First-principles data

formula & symmetry & functional & mean atomic volume [Å3/atom] \\
\hline
Al2BN2Sb & P3m1 & DFT (r2SCAN) & 13.4 \\